| crystal | space group | method | result |
|---|---|---|---|
| tetragonal RbLiFeBr4 | I-4 | DFT-HSE06 | largest magnitude of the magnetisation integrated over one Fe-centred atomic sphere 3.57 Bohr magnetons |
| monoclinic LiSr3IrO6 | C2/c | DFT-HSE06 | largest magnitude of the magnetisation integrated over one Ir-centred atomic sphere 0.89 Bohr magnetons; largest magnitude of the magnetisation integrated over one O-centred atomic sphere 0.17 Bohr magnetons |
| tetragonal K2SrFeO4 | I-4 | DFT-HSE06 | largest magnitude of the magnetisation integrated over one Fe-centred atomic sphere 3.04 Bohr magnetons; largest magnitude of the magnetisation integrated over one O-centred atomic sphere 0.12 Bohr magnetons |
| monoclinic Zn2Cr2O7 | Cm | DFT-HSE06 | largest magnitude of the magnetisation integrated over one Cr-centred atomic sphere 1.57 Bohr magnetons |